At the r²SCAN level, Nb<sub>2</sub>NaLiO<sub>6</sub> (Pmm2) shows a mean atomic volume of 13 Å³ per atom.
At the r2SCAN+D3(BJ) level, HfSn3S3Se5 (P3m1) shows a calculated direct band gap of 1.187 eV.
At the HSE06 level, InCo<sub>2</sub>PdSb (P3m1) shows an electronic DOS in a window of about ±0.2 eV centered on the Fermi energy of 0.374 states/eV per atom, a polycrystalline shear modulus in the Voigt-Reuss-Hill approximation of 57.07 GPa, an E<sub>VRH</sub> of 150.2 GPa, an elastic constant C<sub>11</sub> of 235.2 GPa, an elastic constant C<sub>12</sub> of 143.3 GPa and an elastic constant C<sub>13</sub> of 63.86 GPa.
At the PBEsol level, AuRbSeSO<sub>8</sub> (P1) (remark: doubtful) shows a directionally averaged hole effective mass (harmonic mean) of 3.028 m₀.